monoclinic HfO2, Lu_Hf-Zr_Hf complex, charge 0, spin 1/2, about C1 symmetry, nucleus: O with 2 Hf at 2.00 to 2.09 Å and 1 Lu at 2.14 Å, 2.86 Å from the atom with the most spin
functional: r²SCAN on HSE06 geometries
remark: in a test radical the isotropic part was over 25% off the all-electron value
isotropic hyperfine parameter a for ¹⁷O: -7.57 MHz
axial component of the ¹⁷O hyperfine tensor, (A∥ − A_iso)/2: -6.91 MHz

monoclinic ZrO2 (space group P2_1/c), Mg_Zr-Nb_Zr complex, charge -2, spin 1/2, about C1 symmetry, nucleus: O with 3 Zr at 2.13 to 2.27 Å and 1 Nb at 2.19 Å, 2.19 Å from the atom with the most spin
functional: HSE06
isotropic hyperfine parameter a for ¹⁷O: 0.82 MHz
axial component of the ¹⁷O hyperfine tensor, (A∥ − A_iso)/2: -3.07 MHz
spin density integrated over the atom's Voronoi cell: 0.028 electrons
l = 1 component of the spin population in the atom's PAW sphere: 0.005 electrons

α-Al2O3, C_Al-Mg_Al complex, charge +3, spin 3/2, about C1 symmetry, nucleus: O with 3 Al at 1.88 to 2.02 Å, with the most spin
functional: r²SCAN on HSE06 geometries
remark: the ground state is unsure; in a test radical the isotropic part was over 25% off the all-electron value
isotropic hyperfine parameter a for ¹⁷O: -31.5 MHz
axial component of the ¹⁷O hyperfine tensor, (A∥ − A_iso)/2: -35.8 MHz

ordered Hf0.5Zr0.5O2 (space group Pc), Al_Hf-N_O complex, polar orthorhombic phase, Hf and Zr in alternate (001) planes, charge +1, spin 1/2, on the O site with 2 Hf and 1 Zr at a mean 2.11 Å, about C1 symmetry, nucleus: O with 1 N at 1.40 Å, 1 Hf at 2.15 Å and 1 Zr at 2.29 Å, 1.4 Å from the atom with the most spin
functional: HSE06
isotropic hyperfine parameter a for ¹⁷O: -8.23 MHz
axial component of the ¹⁷O hyperfine tensor, (A∥ − A_iso)/2: -19.2 MHz
nuclear quadrupole coupling constant of ¹⁷O: -11.7 MHz
EFG asymmetry parameter η: 0.55
spin density integrated over the atom's Voronoi cell: 0.100 electrons
N_s↑ − N_s↓ in the atom's PAW sphere: 0.001 electrons